First-principles data

Task: estimate the r²SCAN+U result for Ca2FePdO6 (calcium iron palladium oxide) (C2/m).
Answer: elastic stiffness constant C46 4.7 GPa

Q: What does r²SCAN+rVV10 give for C24H27NO6 (P1)?
A: The elastic stiffness constant C11 is 19.6 GPa, the elastic stiffness constant C12 is 10.3 GPa, the elastic stiffness constant C13 is 9.6 GPa, the elastic stiffness constant C22 is 15.7 GPa, the elastic stiffness constant C23 is 11.8 GPa and the elastic stiffness constant C33 is 25.5 GPa.

Task: estimate the r²SCAN result for Zr2Ir3Si (zirconium iridium silicide) (R-3m).
Answer: elastic stiffness constant C11 442 GPa, elastic stiffness constant C12 145 GPa, elastic stiffness constant C13 146 GPa, elastic stiffness constant C33 424 GPa, elastic stiffness constant C44 75.1 GPa and elastic stiffness constant C14 1.9 GPa

Q: What does r²SCAN give for Ba2SiO4 (P21/m)?
A: The elastic stiffness constant C44 is 20.0 GPa, the elastic stiffness constant C55 is 23.2 GPa, the elastic stiffness constant C66 is 23.0 GPa, the elastic stiffness constant C15 is -23.7 GPa, the elastic stiffness constant C25 is -5.6 GPa and the elastic stiffness constant C35 is -25.4 GPa.